First-principles data

r²SCAN run on TiNb3Mo4 (Pmmm, orthorhombic) finished: titanium 3d density of states at the Fermi energy per eV per titanium atom = 1.11, niobium 4d density of states at the Fermi energy per eV per niobium atom = 0.46, molybdenum 4d density of states at the Fermi energy per eV per molybdenum atom = 0.88